isolated neutral Br–Cd atom pair, b = 0 trajectory on the lowest electronic state found, as a function of relative translational energy / scalar-relativistic r2SCAN (remark: not checked against measurements) / minimum internuclear distance at a collision energy of 1 eV 1.947 Å / minimum internuclear distance at a collision energy of 3 eV 1.846 Å / minimum internuclear distance at a collision energy of 10 eV 1.653 Å / minimum internuclear distance at a collision energy of 30 eV 1.419 Å / minimum internuclear distance at a collision energy of 100 eV 1.141 Å / minimum internuclear distance at a collision energy of 300 eV 0.907 Å
isolated neutral Sb–Lu atom pair, b = 0 trajectory on the lowest electronic state found, as a function of relative translational energy / scalar-relativistic ωB97M-V (remark: not checked against measurements) / minimum internuclear distance at a collision energy of 1000 eV 0.735 Å / minimum internuclear distance at a collision energy of 3000 eV 0.541 Å
isolated neutral H–C atom pair, b = 0 trajectory on the lowest electronic state found, as a function of relative translational energy / scalar-relativistic ωB97M-V (remark: not checked against measurements) / minimum internuclear distance at a collision energy of 1000 eV 0.0627 Å
an isolated pair of neutral Tc and Pb atoms, lowest electronic state found, head-on collision, by centre-of-mass energy / scalar-relativistic MP2 (remark: not checked against measurements; lacks spin-orbit coupling, which matters here; less sure, as one determinant describes the pair poorly) / minimum internuclear distance at a collision energy of 1 eV 2.080 Å / minimum internuclear distance at a collision energy of 3 eV 1.954 Å / minimum internuclear distance at a collision energy of 30 eV 1.547 Å
an isolated pair of neutral Cl and Mn atoms, lowest electronic state found, head-on collision, by centre-of-mass energy / scalar-relativistic r2SCAN (remark: not checked against measurements) / minimum internuclear distance at a collision energy of 1 eV 1.610 Å / minimum internuclear distance at a collision energy of 3 eV 1.538 Å / minimum internuclear distance at a collision energy of 10 eV 1.384 Å / minimum internuclear distance at a collision energy of 30 eV 1.173 Å / minimum internuclear distance at a collision energy of 100 eV 0.902 Å / minimum internuclear distance at a collision energy of 300 eV 0.695 Å
isolated neutral Al–Bi atom pair, b = 0 trajectory on the lowest electronic state found, as a function of relative translational energy / scalar-relativistic LDA (remark: not checked against measurements) / minimum internuclear distance at a collision energy of 300 eV 0.827 Å / minimum internuclear distance at a collision energy of 1000 eV 0.582 Å / minimum internuclear distance at a collision energy of 3000 eV 0.4037 Å
isolated neutral Mg–Kr atom pair, b = 0 trajectory on the lowest electronic state found, as a function of relative translational energy / scalar-relativistic Hartree-Fock (remark: not checked against measurements) / minimum internuclear distance at a collision energy of 1 eV 2.593 Å / minimum internuclear distance at a collision energy of 3 eV 2.073 Å / minimum internuclear distance at a collision energy of 10 eV 1.657 Å / minimum internuclear distance at a collision energy of 30 eV 1.329 Å / minimum internuclear distance at a collision energy of 100 eV 0.969 Å / minimum internuclear distance at a collision energy of 300 eV 0.710 Å
isolated neutral O–Hf atom pair, b = 0 trajectory on the lowest electronic state found, as a function of relative translational energy / scalar-relativistic MP2 (remark: not checked against measurements) / minimum internuclear distance at a collision energy of 300 eV 0.670 Å / minimum internuclear distance at a collision energy of 1000 eV 0.4727 Å / minimum internuclear distance at a collision energy of 3000 eV 0.3218 Å
isolated neutral Mg–Au atom pair, b = 0 trajectory on the lowest electronic state found, as a function of relative translational energy / scalar-relativistic ωB97M-V (remark: not checked against measurements) / minimum internuclear distance at a collision energy of 1 eV 1.901 Å / minimum internuclear distance at a collision energy of 3 eV 1.774 Å / minimum internuclear distance at a collision energy of 10 eV 1.555 Å / minimum internuclear distance at a collision energy of 30 eV 1.312 Å / minimum internuclear distance at a collision energy of 100 eV 1.038 Å / minimum internuclear distance at a collision energy of 300 eV 0.790 Å
an isolated pair of neutral Ar and Rh atoms, lowest electronic state found, head-on collision, by centre-of-mass energy / scalar-relativistic PBE0 (remark: not checked against measurements) / minimum internuclear distance at a collision energy of 1 eV 2.032 Å / minimum internuclear distance at a collision energy of 3 eV 1.815 Å / minimum internuclear distance at a collision energy of 10 eV 1.563 Å / minimum internuclear distance at a collision energy of 30 eV 1.304 Å / minimum internuclear distance at a collision energy of 100 eV 1.025 Å / minimum internuclear distance at a collision energy of 300 eV 0.801 Å
isolated neutral Li–Cd atom pair, b = 0 trajectory on the lowest electronic state found, as a function of relative translational energy / scalar-relativistic MP2 (remark: not checked against measurements) / minimum internuclear distance at a collision energy of 1000 eV 0.3279 Å / minimum internuclear distance at a collision energy of 3000 eV 0.1952 Å
isolated neutral Al–Ga atom pair, b = 0 trajectory on the lowest electronic state found, as a function of relative translational energy / scalar-relativistic r2SCAN (remark: not checked against measurements) / minimum internuclear distance at a collision energy of 1000 eV 0.4615 Å / minimum internuclear distance at a collision energy of 3000 eV 0.307 Å
isolated neutral P–Mo atom pair, b = 0 trajectory on the lowest electronic state found, as a function of relative translational energy / scalar-relativistic MP2 (remark: not checked against measurements) / minimum internuclear distance at a collision energy of 3000 eV 0.3584 Å
isolated neutral S–Pt atom pair, b = 0 trajectory on the lowest electronic state found, as a function of relative translational energy / scalar-relativistic MP2 (remark: not checked against measurements) / minimum internuclear distance at a collision energy of 300 eV 0.829 Å / minimum internuclear distance at a collision energy of 1000 eV 0.593 Å
isolated neutral B–Y atom pair, b = 0 trajectory on the lowest electronic state found, as a function of relative translational energy / scalar-relativistic ωB97M-V (remark: not checked against measurements) / minimum internuclear distance at a collision energy of 1 eV 1.630 Å / minimum internuclear distance at a collision energy of 3 eV 1.494 Å / minimum internuclear distance at a collision energy of 10 eV 1.267 Å / minimum internuclear distance at a collision energy of 30 eV 1.045 Å / minimum internuclear distance at a collision energy of 100 eV 0.803 Å / minimum internuclear distance at a collision energy of 300 eV 0.576 Å
isolated neutral C–Ru atom pair, b = 0 trajectory on the lowest electronic state found, as a function of relative translational energy / scalar-relativistic PBE0 (remark: not checked against measurements) / minimum internuclear distance at a collision energy of 1 eV 1.223 Å / minimum internuclear distance at a collision energy of 3 eV 1.189 Å / minimum internuclear distance at a collision energy of 10 eV 1.105 Å / minimum internuclear distance at a collision energy of 30 eV 0.976 Å / minimum internuclear distance at a collision energy of 100 eV 0.794 Å / minimum internuclear distance at a collision energy of 300 eV 0.606 Å
isolated neutral B–Tl atom pair, b = 0 trajectory on the lowest electronic state found, as a function of relative translational energy / scalar-relativistic r2SCAN (remark: not checked against measurements; lacks spin-orbit coupling, which matters here) / minimum internuclear distance at a collision energy of 1 eV 1.669 Å / minimum internuclear distance at a collision energy of 3 eV 1.562 Å / minimum internuclear distance at a collision energy of 10 eV 1.364 Å / minimum internuclear distance at a collision energy of 30 eV 1.130 Å / minimum internuclear distance at a collision energy of 100 eV 0.865 Å
an isolated pair of neutral Cr and Tl atoms, lowest electronic state found, head-on collision, by centre-of-mass energy / scalar-relativistic Hartree-Fock (remark: not checked against measurements; lacks spin-orbit coupling, which matters here) / minimum internuclear distance at a collision energy of 1 eV 2.335 Å / minimum internuclear distance at a collision energy of 3 eV 2.083 Å / minimum internuclear distance at a collision energy of 10 eV 1.772 Å / minimum internuclear distance at a collision energy of 30 eV 1.477 Å / minimum internuclear distance at a collision energy of 100 eV 1.159 Å
an isolated pair of neutral Ar and La atoms, lowest electronic state found, head-on collision, by centre-of-mass energy / scalar-relativistic ωB97M-V (remark: not checked against measurements) / minimum internuclear distance at a collision energy of 1000 eV 0.598 Å / minimum internuclear distance at a collision energy of 3000 eV 0.4094 Å
an isolated pair of neutral F and S atoms, lowest electronic state found, head-on collision, by centre-of-mass energy / scalar-relativistic LDA (remark: not checked against measurements) / minimum internuclear distance at a collision energy of 1 eV 1.190 Å / minimum internuclear distance at a collision energy of 3 eV 1.151 Å / minimum internuclear distance at a collision energy of 10 eV 1.059 Å / minimum internuclear distance at a collision energy of 30 eV 0.925 Å / minimum internuclear distance at a collision energy of 100 eV 0.742 Å / minimum internuclear distance at a collision energy of 300 eV 0.551 Å
isolated neutral Y–Rh atom pair, b = 0 trajectory on the lowest electronic state found, as a function of relative translational energy / scalar-relativistic MP2 (remark: not checked against measurements; less sure, as one determinant describes the pair poorly) / minimum internuclear distance at a collision energy of 30 eV 1.331 Å / minimum internuclear distance at a collision energy of 1000 eV 0.671 Å
neutral Zn atom interacting with a second neutral Zn atom in vacuum, b = 0 trajectory on the lowest electronic state found, as a function of relative translational energy / scalar-relativistic ωB97M-V (remark: not checked against measurements) / minimum internuclear distance at a collision energy of 1000 eV 0.554 Å / minimum internuclear distance at a collision energy of 3000 eV 0.3894 Å
isolated neutral Ca–Br atom pair, b = 0 trajectory on the lowest electronic state found, as a function of relative translational energy / scalar-relativistic CCSD(T) (remark: not checked against measurements) / minimum internuclear distance at a collision energy of 1 eV 1.926 Å / minimum internuclear distance at a collision energy of 3 eV 1.841 Å / minimum internuclear distance at a collision energy of 10 eV 1.651 Å / minimum internuclear distance at a collision energy of 30 eV 1.390 Å / minimum internuclear distance at a collision energy of 100 eV 1.064 Å / minimum internuclear distance at a collision energy of 300 eV 0.795 Å
isolated neutral Ru–La atom pair, b = 0 trajectory on the lowest electronic state found, as a function of relative translational energy / scalar-relativistic r2SCAN (remark: not checked against measurements) / minimum internuclear distance at a collision energy of 300 eV 0.964 Å / minimum internuclear distance at a collision energy of 1000 eV 0.715 Å / minimum internuclear distance at a collision energy of 3000 eV 0.519 Å